First-principles data

the study of adsorption in HSE06 (starting from r²SCAN's structures) predicts that the (110) surface of ZnCuAgGeTe4 (I-4, no. 82) (remark: at this coverage) has a hybrid-DFT (HSE06) adsorption energy for *H of 0.52 eV.

the study of adsorption in HSE06 (starting from r²SCAN's structures) predicts that the (100) surface of Li2TeO4 (P4122, no. 91) has a hybrid-DFT (HSE06) adsorption energy for *H of -0.03 eV.

the study of adsorption in HSE06 (starting from r²SCAN's structures) gives the (112) surface of ZnRh2W (I4/mmm, no. 139) a hybrid-DFT (HSE06) adsorption energy for *H of -0.86 eV, a CO adsorption energy (HSE06) of -2.015 eV and a HSE06-calculated ΔE_H* − ΔE_CO* of 1.16 eV.

the study of adsorption in HSE06 (starting from r²SCAN's structures) gives the (10-1) surface of ReSr2N3 (C2/c, no. 15) a hybrid-DFT (HSE06) adsorption energy for *H of -0.61 eV, a hybrid-DFT (HSE06) adsorption energy for *Cl of -3.01 eV and a HSE06 adsorption energy of H relative to that of Cl of 2.40 eV.

the study of adsorption in HSE06 (starting from r²SCAN's structures) predicts that the (012) surface of ZrHfN (Pmn21, no. 31) has a hybrid-DFT (HSE06) adsorption energy for *H of -1.454 eV.

the study of adsorption in HSE06 (starting from r²SCAN's structures) gives the (100) surface of Zn5K2As4 (Cmcm, no. 63) (remark: at this coverage) a hybrid-DFT (HSE06) adsorption energy for *H of 0.49 eV.

the study of adsorption in HSE06 (starting from r²SCAN's structures) predicts that the (010) surface of Cd4TeSe3 (Pmm2, no. 25) (remark: at this coverage) has a hybrid-DFT (HSE06) adsorption energy for *H of 0.82 eV.

the study of adsorption in HSE06 (starting from r²SCAN's structures) predicts that the (121) surface of TiZr4HfSi4 (P4/m, no. 83) has a hybrid-DFT (HSE06) adsorption energy for *H of -1.34 eV, an OH adsorption energy (HSE06) of -2.367 eV and a HSE06-calculated ΔE_H* − ΔE_OH* of 1.03 eV.

the study of adsorption in HSE06 (starting from r²SCAN's structures) gives the (130) surface of NiHf4N2 (Cmcm, no. 63) a hybrid-DFT (HSE06) adsorption energy for *H of -1.255 eV.

the study of adsorption in HSE06 (starting from r²SCAN's structures) predicts that the (100) surface of Os4ZrHf5 (P4/mmm, no. 123) (remark: on one of two sides that nearly tie) has a hybrid-DFT (HSE06) adsorption energy for *H of -1.062 eV.

the study of adsorption in HSE06 (starting from r²SCAN's structures) predicts that the (001) surface of NdIr2Si2 (P4/nmm) has a hybrid-DFT (HSE06) adsorption energy for *H of -0.843 eV, a CO adsorption energy (HSE06) of -2.36 eV and a HSE06-calculated ΔE_H* − ΔE_CO* of 1.52 eV.

the study of adsorption in HSE06 (starting from r²SCAN's structures) predicts that the (123) surface of Ga7Au4Ca3 (Immm, no. 71) has a hybrid-DFT (HSE06) adsorption energy for *H of -0.191 eV, a CO adsorption energy (HSE06) of -0.35 eV and a HSE06-calculated ΔE_H* − ΔE_CO* of 0.16 eV.

the study of adsorption in HSE06 (starting from r²SCAN's structures) predicts that the (100) surface of Ta4GaB (P4/mcc) has a hybrid-DFT (HSE06) adsorption energy for *H of -1.141 eV.

the study of adsorption in HSE06 (starting from r²SCAN's structures) predicts that the (112) surface of Sn3Ni4La2Ge (P-4m2, no. 115) has a hybrid-DFT (HSE06) adsorption energy for *H of -0.49 eV, a CO adsorption energy (HSE06) of -1.682 eV and a HSE06-calculated ΔE_H* − ΔE_CO* of 1.19 eV.

the study of adsorption in HSE06 (starting from r²SCAN's structures) gives the (201) surface of SnAg2Lu2 (P4/mbm, no. 127) a hybrid-DFT (HSE06) adsorption energy for *H of -0.74 eV, a hybrid-DFT (HSE06) adsorption energy for *N of -1.32 eV and a HSE06 adsorption energy of H relative to that of N of 0.578 eV.

the study of adsorption in HSE06 (starting from r²SCAN's structures) predicts that the (001) surface of SnGa2Ta5 (Fmmm, no. 69) has a hybrid-DFT (HSE06) adsorption energy for *H of -1.15 eV, an OH adsorption energy (HSE06) of -1.893 eV and a HSE06-calculated ΔE_H* − ΔE_OH* of 0.74 eV.

the study of adsorption in HSE06 (starting from r²SCAN+rVV10's structures) predicts that the (20-1) surface of Ta2NbTe6 (C2/m) has a hybrid-DFT (HSE06) adsorption energy for *H of 0.32 eV.

the study of adsorption in HSE06 (starting from r²SCAN's structures) gives the (102) surface of stannite Cu2HgGeTe4 (I-42m) (remark: at this coverage) a hybrid-DFT (HSE06) adsorption energy for *H of -0.18 eV.

the study of adsorption in HSE06 (starting from r²SCAN's structures) gives the (111) surface of Rh2Zr4N (Fd-3m, no. 227) a hybrid-DFT (HSE06) adsorption energy for *H of -1.199 eV.

the study of adsorption in HSE06 (starting from r²SCAN's structures) predicts that the (001) surface of WTiP2 (Imm2, no. 44) has a hybrid-DFT (HSE06) adsorption energy for *H of -1.21 eV.

the study of adsorption in HSE06 (starting from r²SCAN's structures) gives the (100) surface of In2(TeO3)3 (Pnma) a hybrid-DFT (HSE06) adsorption energy for *H of 0.51 eV.

the study of adsorption in HSE06 (starting from r²SCAN's structures) gives the (012) surface of Pt3NiSi4 (P21/m, no. 11) a hybrid-DFT (HSE06) adsorption energy for *H of -0.87 eV, a CH3 adsorption energy (HSE06) of -0.57 eV and a HSE06-calculated ΔE_H* − ΔE_CH3* of -0.29 eV.

the study of adsorption in HSE06 (starting from r²SCAN's structures) predicts that the (001) surface of Ti2Zr2C3 (C2/m, no. 12) has a hybrid-DFT (HSE06) adsorption energy for *H of -1.50 eV, a hybrid-DFT (HSE06) adsorption energy for *N of -2.53 eV and a HSE06 adsorption energy of H relative to that of N of 1.03 eV.

the study of adsorption in HSE06 (starting from r²SCAN's structures) gives the (0001) surface of CaCu5-type Cu5La a hybrid-DFT (HSE06) adsorption energy for *H of -0.744 eV.